Crystal & Space group & measured & Functional & Bulk modulus B0 [GPa] \\
\hline
tetragonal SrCaPI & P4/mmm & - & WC & 41 \\
rhombohedral HgMgSeTe & R3m & - & PET-MAD-S 1.6+D3(BJ) (machine-learned potential) & 43 \\
hexagonal TiW₃Al₂C₂ & P6̄m2 & - & PBEsol & 206 \\
monoclinic Sc₅Al₃N₈ & Pm & - & PET-OMat-S (machine-learned potential) & 207 \\
cubic MnFeNi₆ & Fm3̄m & - & MEAM (force field) & 178 \\
ZrGeTe & P4/nmm & - & PBE+D3(BJ) & 98 \\
cubic Mo₄InSe₈ & F4̄3m & - & PET-OMat-S (machine-learned potential) & 69 \\
trigonal InGa₂NAs₂ & P3m1 & - & PET-OMat-S (machine-learned potential) & 63 \\
hexagonal SiGe & P6₃/mmc & - & PET-MAD-S 1.6 (machine-learned potential) & 84 \\
cubic tungsten (W) & Im3̄m & bulk modulus 311 GPa (293 K) & r2SCAN & 321 \\
orthorhombic Hf₂SnSiO₈ & Immm & - & MACE-MPA-0 (machine-learned potential) & 203 \\
GaPO4 & I-4 & - & r2SCAN & 28 \\